{"compound": "MgRh₂Si₂", "space_group": "No. 139", "method": "r2SCAN meta-GGA", "DOS at the Fermi level [per eV per atom]": 0.35}